crystal; symmetry; system; functional; remark; electron affinity [eV]
CsCl-type CsBr; Pm-3m, cubic; (110) slab, film 9.0 angstroms in thickness; HSE06@PBE; -; 1.1
WSeTe; P63mc; sheet, 1 layer; DFT-LDA; doubtful; 3.4